Formula  Symmetry  System  Method  Result
ZrTaRu2  Fm-3m  -  HISS  min. optical phonon freq. at Γ (imag. as negative) 154.8 cm⁻¹
HgAgCuGeS₄  I4̄, tetragonal  -  DFT-LDA  bulk modulus 79 GPa
Mg2Cd3S5  R-3m  +1% biaxial strain in the (10-10) plane  DFT-LDA  calculated electronic band gap 0.72 eV
Ti2Nb2Ru  R-3m  -  DFT-LDA  DOS within ~0.4 eV of EF 1.069 states/eV per atom